Simulation summary

r2SCAN meta-GGA predicts that a (100) film of MgAgCu2 (film thickness ca. 10 Å, Miller indices {110} referred to the underlying tetragonal lattice) has a density of states within about 0.2 eV of the Fermi energy of 0.417 states/eV per atom.

HSE06@PBE predicts that a sheet of Sn3S4Se2 (C2/m) (2 monolayers) has a calculated E_gap of 1.6 eV.

HSE06 hybrid DFT gives a V_Cd^{0} center (site 2 of 4) in Cd2HgS3 (Cm) (36 atoms per supercell) (remark: doubtful: the moment doesn't fit the electron count, so bands are partly filled on this k-mesh) a calculated maximum gap around the Fermi energy of 1.507 eV, a calculated HOMO-LUMO gap of 0.000 eV, a total spin magnetic moment of the cell of 1.25 Bohr magnetons and a maximum local spin moment of 0.169 Bohr magnetons.

HSEsol gives a (110) film of Fe4PtNi (about 8 Å thick (on the ordered crystal's own axes), with Ru for the outermost Fe) a net spin moment of 1.4 μB/atom.

r2SCAN meta-GGA predicts that a (0001)-oriented Ba2NiF6 surface (P-3m1) (9.0 Å slab) has a net spin moment of 0.2 μB/atom.

HSE06+D3 gives ZrSnS4 (C2/c) a calculated min. direct gap of 1.893 eV and a reciprocal of the direction-averaged inverse hole effective mass of 0.975 m_0.

r2SCAN+D4 predicts that Sb substituting for Te (site 3 of 8) in CdHg7Te8 (Cm) (1 in 24) (remark: doubtful: it includes the strain energy of another functional's geometry) has a substitution energy E_sub of 0.9 eV.

PET-OMat-S (machine-learned potential) gives a (110)-oriented Hf2ZrNi surface (P4/mmm) (6.7 Å slab) an E_surf of 1.5 J/m².

WC gives Ca2GaSi (Amm2) a density of states within about 0.2 eV of the Fermi energy of 0.338 states/eV per atom and an average Fermi velocity of 4.140 10⁵ m/s.

r2SCAN meta-GGA gives Ir2RhNiAl4 (P4mm) a cell length a of 2.972 angstrom and a unit-cell parameter c of 11.74 angstrom.

HSE06 hybrid DFT predicts that a (101) film of BaMg (approximately 12 Å thick) has an electron work function of 2.4 eV.

GGA-PBEsol predicts that a neutral Pd vacancy (site 3 of 5) in CrPd14Ga (P4/mmm) (32-atom cell) has a density of states within about 0.4 eV of the Fermi energy of 1.270 states/eV per atom, a DOS spin polarization near E_F of 16.84 % and a maximum local spin moment of 2.851 Bohr magnetons.

HSE06 hybrid DFT predicts that a Ge_Sn^{0} center in ordered Sn0.125Ge0.875 (Imm2) (32-atom cell, Ge-rich growth conditions) (remark: doubtful: it includes the strain energy of another functional's geometry) has a ΔE_f of 0.1 eV.

GGA-PBEsol predicts that a Sc_Hf center (6-fold site) in Hf3Co4Ge2Si2 (C2/m) (site fraction 1/9) has a substitution energy E_sub of -0.3 eV.

MS0 predicts that ordered ReS0.5Se1.5 (P-1) has a calculated min. direct gap of 1.328 eV.

BEEF-vdW predicts that a Zr_Ti center in TiTaWAl (F-43m) (site fraction 1/8) has a density of states within about 0.4 eV of the Fermi energy of 0.657 states/eV per atom.